Simulation summary

crystal & symmetry & system & method & result \\
\hline
aluminum nitride (AlN) & P6_3mc, no. 186 & ordered alloy with Ga substituting for 1 of 6 Al atoms, wurtzite, charge-neutral Al5GaN6 supercell, space group P31m, uniaxial tension along [0001], other stress components relaxed & r2SCAN & true tensile stress at 1% strain 3.61 GPa; true tensile stress at 2.5% strain 9.13 GPa; true tensile stress at 5% strain 18.3 GPa; true tensile stress at 7.5% strain 26.7 GPa; true tensile stress at 10% strain 33.9 GPa; true tensile stress at 12.5% strain 38.9 GPa \\
cubic silicon (Si) & Fd-3m, no. 227 & stretched along [100] with all other stress components relaxed to a constant 4 GPa hydrostatic pressure, stress and strain in excess of their hydrostatic values & RPBE & true tensile stress at 27.5% strain 26.4 GPa \\